Simulation summary

crystal, case, method, remark, "surface stress fxx (x along the 5.22 Å cell edge, tensile > 0) [N/m]", "surface stress f⊥ (perpendicular to the 5.22 Å cell edge, positive for tension) [N/m]", unsigned shear surface stress along the cell's 5.22 Å side [N/m]
a free-standing (011) film of 4 cation layers cut from polar orthorhombic (Pca21) HfO2, "polar axis c, with 1 × (F⁻ added on the positive face and O replaced by F on the negative face) per 37 Å² cell", r2SCAN+rVV10, not checked against measurements, -0.78, 3.71, 0.05